| Crystal | Symmetry | Functional | Result |
|---|---|---|---|
| Sr2Mg4Sn3Ge | P-4m2 | r²SCAN | bare conduction-electron plasma energy Ep 4.32 eV; minimum Drude plasma frequency over polarization directions 0.76 eV; position of the lowest plasmon resonance 11.85 eV; solar absorptance of an opaque sample 48 %; visible light transmittance of a 10 nm film 24 %; spectral width of the indefinite-permittivity range 1.04 eV |
| CaY3S4 | I4/mmm | r²SCAN | bare conduction-electron plasma energy Ep 5.28 eV; minimum Drude plasma frequency over polarization directions 3.59 eV; position of the lowest plasmon resonance 2.61 eV; energy width of the transparent range above the plasmon 1.35 eV; −Re(ε)/Im(ε) at a wavelength of 633 nm 4.0; solar absorptance of an opaque sample 27 % |
| Nb4CoP | P4/mcc | r²SCAN | bare conduction-electron plasma energy Ep 2.45 eV; minimum Drude plasma frequency over polarization directions 2.29 eV; position of the lowest plasmon resonance 20.38 eV; solar absorptance of an opaque sample 39 %; visible light transmittance of a 10 nm film 12 %; spectral width of the indefinite-permittivity range 0.00 eV |
| AgZnAl2 | R-3m | r²SCAN | bare conduction-electron plasma energy Ep 7.61 eV; minimum Drude plasma frequency over polarization directions 5.56 eV; position of the lowest plasmon resonance 13.06 eV; −Re(ε)/Im(ε) at a wavelength of 633 nm 0.71; solar absorptance of an opaque sample 20 %; visible light transmittance of a 10 nm film 14 % |